PBEsol gives a (11-20)-oriented CuCoRhIr surface (No. 156) (6.6 Å film) a workfunction of 4.69 eV.